Within r2SCAN+rVV10, the point defect Re_B in h-boron nitride is found to have a Bader charge of the Re atom (defect charge +2) of 1.99 e, a Bader charge of the Re atom (defect charge +1) of 1.73 e, a Bader charge of the Re atom (defect charge 0) of 1.49 e and a Bader charge of the Re atom (defect charge -1) of 1.25 e.

Within r2SCAN+rVV10, Re on In's site in zinc-blende InAs (space group F-43m) is found to have a Bader charge of the Re atom (defect charge +2) of 0.56 e, a Bader charge of the Re atom (defect charge +1) of 0.50 e and a Bader charge of the Re atom (defect charge 0) of 0.43 e.